Simulation summary

| Compound | System | Theory | Remark | Adsorption energy E_ads (negative = exothermic) [eV] |
|---|---|---|---|---|
| NH3 on a-SiO2 with 2.1 OSiMe3 and 2.1 OH per nm² | coverage 0.69 per nm², intact | HSE06-D3//r2SCAN+rVV10 | not checked against measurements; distant slab atoms move, so it may depend on the cell's size; one small patch, and a learned potential made the glass; the surface is metastable, as it has a lower form | -0.64 |